We ran r²SCAN on epsilon-Hf3N2 and found that its volume per atom is 13.9 Å³ per atom. We ran r²SCAN on Sc6AsP2S3 (#12) and found that its volume per atom is 18.6 Å³ per atom. When K2CdSbH (#11) is calculated with r2SCAN+rVV10, the volume per atom is 28.1 Å³ per atom. We ran r2SCAN+rVV10 on AuSbSe (#31) and found that its volume per atom is 25.6 Å³ per atom. When Ca5Cu2Sn5 (Immm) is calculated with r²SCAN, the volume per atom is 25.6 Å³ per atom. We ran r²SCAN on Zn4Al (#166) and found that its volume per atom is 14.7 Å³ per atom. We ran r2SCAN+rVV10 on Ag2GeTe3 (#36) and found that its volume per atom is 30.8 Å³ per atom. We ran r2SCAN+rVV10 on Mg3CdTe4 (#215) and found that its volume per atom is 33.7 Å³ per atom. When Ag2In3 (#164) is calculated with r²SCAN, the volume per atom is 22.9 Å³ per atom. We ran r²SCAN on Gd2Ir2Be (Immm) and found that its volume per atom is 19.1 Å³ per atom. When CoRuIr4 (#36) is calculated with r²SCAN, the volume per atom is 13.6 Å³ per atom. When La3Ni2PdSn3 (#189) is calculated with r²SCAN, the volume per atom is 22.8 Å³ per atom. We ran r2SCAN+rVV10 on Tl2Zn3Cl8 (C2/m) and found that its volume per atom is 27.6 Å³ per atom. We ran r2SCAN+rVV10 on In3AlSb4 (#121) and found that its volume per atom is 33.1 Å³ per atom. We ran r²SCAN on Cs3Ac3PuO8 (R-3m) and found that its volume per atom is 23.4 Å³ per atom. When MgPd7Au4 (#2) is calculated with r²SCAN, the volume per atom is 15.8 Å³ per atom.